Simulation summary

| formula | symmetry | case | functional | remark | formation energy [eV] |
|---|---|---|---|---|---|
| Au12In3Bi | Amm2 | neutral In interstitial, 32-atom cell, from the pure elements | PBEsol | doubtful: the cell, or its vacuum, may be too small for this result | 1.8 |
| Ca-Mg-Au compound CaMg4Au2 | No. 136 | neutral Mg_Au defect, supercell size: 28 atoms, reference: pure elements | PBEsol | - | 2.1 |
| Ga6PSb5 | No. 156 | neutral v_Sb defect (site 2 of 5), supercell size: 36 atoms, reference: pure elements | r²SCAN+rVV10 | - | 3.0 |
| hafnium iron germanide (Hf6FeGe2) | No. 157 | neutral Hf_i defect, supercell size: 27 atoms, reference: pure elements | optPBE-vdW | doubtful: it includes the strain energy of another functional's geometry | 3.7 |